Simulation summary

## HfMgPt₂Sr (I4̄m2), (100) face, 4.3 Å thick film
r²SCAN+SOC results
calculated E_gap: 0.00 eV